Formula  Space group  System  Theory  Remark  Result
Zr2ZnAl  I4/mmm  -  PET-OMat-S (machine-learned potential)  -  average volume per atom 19.0 A^3/atom
Hf6CN5  P2/m, No. 10  -  OFR2  -  density of states within about 0.4 eV of the Fermi energy 0.260 states/eV per atom
Cu3Au-type PdCu3  -  -  WC  -  density of states within about 0.4 eV of the Fermi energy 0.382 states/eV per atom
FeIr3  Pm-3m, No. 221  Pt on the Ir site (PtIr), with 16.7% platinum  HSE06  doubtful  density of states within about 0.4 eV of the Fermi energy 0.525 states/eV per atom; maximum local spin moment 3.678 Bohr magnetons
Mg4Pt2GaGe  -  slab model of the (11-20) surface, approximately 11 Å thick, indexed in the ordered unit cell, with Cd on the outermost Mg sites  PBEsol  doubtful  density of states within about 0.2 eV of the Fermi energy 0.383 states/eV per atom
Zr6GaBi2  P-62m, No. 189  -  PET-OMat-S (machine-learned potential)  -  average volume per atom 23.0 A^3/atom
Ta2Mo2S5Se3  P3m1, No. 156  neutral S-on-Se antisite (SSe) (site 2 of 3), simulation box of 48 atoms  HSE06+D3(BJ)  doubtful: the cells may differ in a second way, such as a distortion that only some of them made, so their differences needn't come from the stated change  density of states within about 0.4 eV of the Fermi energy 0.275 states/eV per atom
Mg3RhCu2  P4/mmm, No. 123  -  PBEsol  -  theoretical electronic band gap 0.00 eV
Mg3PtPd2  P4/mmm  -  r2SCAN  -  average volume per atom 15.6 A^3/atom
D019 Co3Pt  -  (0001) face, 8.2 Å slab  HSE06  doubtful: it includes the strain energy of another functional's geometry  surface energy σ 1.24 J m⁻²
BiSb3Ge2O10  P1, No. 1  -  MACE-MPA-0+D3(BJ) (machine-learned potential)  -  ΔH_f -1.64 eV per atom
MnFe5CoNi5  P4mm, No. 99  Cr on the Fe site (CrFe) (site 4 of 5), with 20% chromium  vdW-DF-C09  -  density of states within about 0.4 eV of the Fermi energy 1.038 states/eV per atom; spin polarization ratio near the Fermi energy -6.07 %; total magnetization of the cell 12.86 Bohr magnetons; maximum local spin moment 2.485 Bohr magnetons
RaThN2  P6_3/mmc, No. 194  neutral vacant Th site (VTh), simulation box of 32 atoms  r2SCAN  -  average outward breathing displacement of the defect's nearest neighbours 0.357 angstrom; maximum atomic displacement in the host lattice 0.357 angstrom
TaP  I4_1md, No. 109  -  LDA  -  theoretical HOMO-LUMO gap 0.000 eV
Ti2Sn  P6_3/mmc, No. 194  Fe on the Sn site (FeSn), 1 in every 12 substituted  HSE06  -  density of states within about 0.4 eV of the Fermi energy 0.626 states/eV per atom
Ba2CaZn11  Immm, No. 71  -  r2SCAN  -  average volume per atom 21.9 A^3/atom
GaAl4B3N8  Cm, No. 8  neutral N self-interstitial (N_i), 48-atom cell, μ_i = μ_i(pure element)  PBEsol  doubtful: the cell isn't fully relaxed  ΔE_f 1.82 eV
Ta5CN4  P-6m2, No. 187  neutral vacant Ta site (VTa) (site 1 of 3), 40-atom cell, μ_i = μ_i(pure element)  r2SCAN-L  doubtful: it includes the strain energy of another functional's geometry  ΔE_f 3.69 eV
Ta4CoNiAl6  P2/m, No. 10  -  EAM (force field)  doubtful: it relaxed to a cell whose proportions differ from the given one's by over 8%  average volume per atom 16.0 A^3/atom
EuCrO3  -  slab model of the (001) surface, ca. 8 Å thick, outermost oxygen exchanged for sulfur  PBEsol  -  WF 5.61 eV
Ta4CuTe4Se4  I-4m2, No. 119  -  optPBE-vdW  -  density of states within about 0.4 eV of the Fermi energy 0.679 states/eV per atom
MgZrPdCu  F-43m  (110) surface, 9.1 Å film  r2SCAN+SOC  -  density of states within about 0.2 eV of the Fermi energy 0.736 states/eV per atom
NbWMo3  I4mm, No. 107  -  PET-OMat-S (machine-learned potential)  -  compression modulus 241 GPa
NiSbAs  Pmn2_1, No. 31  -  MACE-MPA-0 (machine-learned potential)  -  Voigt–Reuss–Hill shear modulus 43.27 GPa; Hill-averaged Young's modulus 113.9 GPa; ν_VRH 0.316; aggregate compressional wave velocity V_P 4.636 km/s; isotropic aggregate V_S 2.406 km/s; elastic Debye temperature θ_D 300.9 K